Calculated properties

## m-HfO2, H_i-Y_Hf associate, charge -1, spin 1/2, about C1 symmetry, nucleus: Hf with 7 O at 2.12 to 2.24 Å and 1 H at 2.33 Å, with the most spin
DFT-HSE06 results
remark: this charge is never the stable one
integrated spin magnetization in the atom's Voronoi volume: 0.308 electrons
s-projected spin magnetization within the atom's PAW sphere: 0.002 electrons
p-orbital spin population in the atom's PAW sphere: 0.003 electrons
d-orbital spin population in the atom's PAW sphere: 0.271 electrons